First-principles data

* V6MnIn [Pm-3], Cu dopant on a Mn site, site fraction 1/4: GGA-PBEsol ΔE_sub 0.65 eV
* Ta2WMoSe8 [P3m1], S dopant on a Se site (site 1 of 8), site fraction 1/24: HSE06+D3(BJ) ΔE_sub -0.58 eV
* pentatitanium trisilicide (Ti5Si3) [P63/mcm], In dopant on a Si site, site fraction 1/12: MS-B86bl (remark: doubtful: it includes the strain energy of another functional's geometry) ΔE_sub 2.05 eV
* Ti5RuAlC3 [R3m], N substituting for C (site 3 of 3), 1 in 12: GGA-PBEsol ΔE_sub -2.30 eV
* BaCa2MgSi2O8 [P-3], Ag substituting for Ca, 1 in 6: r²SCAN ΔE_sub 7.83 eV
* V4MoCr3 [Pmmm], Fe dopant on a Cr site (14-fold site), site fraction 1/12: r²SCAN ΔE_sub -0.39 eV
* Ba3Pd4Zn4 [I-42m], In dopant on a Zn site, site fraction 1/12: r²SCAN ΔE_sub -0.31 eV
* La2IrGe3 [P6/mmm], Hf dopant on a La site (next to 12 Ge), site fraction 1/8: r2SCAN+SOC ΔE_sub 2.64 eV
* Mg2La3In [C2/m], Hg dopant on an In site, site fraction 1/4: SevenNet-l3i5 (machine-learned potential) ΔE_sub 0.21 eV
* Pt2Si3 [P63/mmc], Au dopant on a Pt site, site fraction 1/16: r²SCAN ΔE_sub 1.95 eV
* rock-salt tantalum carbide, Ga dopant on a Ta site, site fraction 1/27: r²SCAN ΔE_sub 3.64 eV
* mitrofanovite Pt3Te4 [R-3m], B dopant on a Te site (site 2 of 2), site fraction 1/16: HSE ΔE_sub 2.00 eV